{"compound": "Al", "space_group": "Fm-3m", "system": "tantalum atoms randomly occupying aluminum lattice sites, 5.8 per 100 lattice sites", "method": "PBEsol", "crystal density [g/cc]": 3.68, "volume change relative to the perfect crystal with the same number of lattice sites (uncertainty at least 0.5 percentage points) [%]": -0.3}
{"compound": "solid Y(hmds)(C5Me5)2", "system": "molecular crystal, space group P-3, 6 formula units per primitive cell, hypothetical packing copied from the La analogue", "method": "rev-vdW-DF2", "calculated density [g/cc]": 1.259, "lattice constant a [Å]": 17.393, "lattice constant c [Å]": 15.699}
{"compound": "monoclinic ZrO2 of space group P21/c doped with Y at a 6.25% cation-site fraction and H at a 3.12% anion-site fraction", "system": "stress-free, one quasi-random Zr30Y2O62H2 cell", "method": "r²SCAN+rVV10", "crystal density [g/cc]": 5.731, "effective IR-active phonon frequency [cm^-1]": 356}
{"compound": "RuAl intermetallic", "space_group": "Pm-3m", "system": "argon atoms randomly occupying ruthenium lattice sites, 6.1 per 100 lattice sites, or 12% of the Ru sites", "method": "PBEsol", "remark": "many defects may have changed form on relaxing", "crystal density [g/cc]": 7.17, "volume change relative to the perfect crystal with the same number of lattice sites (uncertainty at least 0.5 percentage points) [%]": 5.8}